First-principles data

Task: estimate the LAK ΔSCF on r²SCAN geometries result for a Hf atom (bonded to 8 O at 2.14 to 2.28 Å; 3.1 Å into the monoclinic HfO2(010) from the electrode's outer plane) in a stack of TiN(001)/m-HfO2(010)/TiN(001) (+3.7 O/nm²) (remark: atoms' shifts narrowly missed their lab check; one small model of the interface; a final state screened by an electron from the metal, up to 1 eV under the poorly screened one; the oxide's binding energies are probably too high).
Answer: Fermi-referenced Hf 4f binding energy of the solid minus the vacuum-referenced value for HfF4 gas -7.93 eV